Compound  Symmetry  System  Theory  Density of electronic states g(E) within roughly 0.2 eV on either side of the Fermi level [states/eV per atom]
Au3 Li1  -  (111) thin film, thickness of about 9 Å, with substitution of the outermost Au by Hg  PW91  0.184
TiCu  -  (001) film, about 12 Å thick, with W for the outermost Ti  PBE  0.924
titanium monosilicide  -  (100) thin film, thickness of about 13 Å, with substitution of the outermost Si by C  PBEsol  0.446
Au3Cu  P4/mmm  (110) surface, 4.1 Å film  rev-vdW-DF2  0.366